crystal  symmetry  system  method  remark  result
YAl4N5  C2/m  -  PBEsol  -  reciprocal of the direction-averaged inverse hole effective mass 0.506 m_e
AlInO3  R3c, #161  -  PBE+D3(BJ)  doubtful  reciprocal of the direction-averaged inverse hole effective mass 2.635 m_e
δ-GaSe  P6_3mc, #186  2D sheet, layer count 2  PBE+D4  -  reciprocal of the direction-averaged inverse hole effective mass 1.970 m_e
InGaAlN3  Cm  -  PBEsol  -  reciprocal of the direction-averaged inverse hole effective mass 0.437 m_e; Voigt–Reuss–Hill shear modulus 85.82 GPa; E_Hill 220.6 GPa
CsKAg2TiTe4  Pma2  -  LDA  doubtful  reciprocal of the direction-averaged inverse hole effective mass 0.421 m_e
C2KLaO6  Cm, #8  -  PBEsol  -  reciprocal of the direction-averaged inverse hole effective mass 2.916 m_e; Voigt–Reuss–Hill shear modulus 19.92 GPa; E_Hill 50.69 GPa; Hill-averaged Poisson ratio 0.272; polycrystalline longitudinal sound velocity 4.145 km s⁻¹
CdIn2Se2S2  C2  -  r2SCAN  -  reciprocal of the direction-averaged inverse hole effective mass 0.409 m_e; CdIn2Se4–CdIn2S4 mixing energy (I-4 endmembers as reference) 2.602 meV per atom
ordered W0.5Mo0.5Te2  Cm, #8  -  r²SCAN+rVV10  -  reciprocal of the direction-averaged inverse hole effective mass 1.366 m_e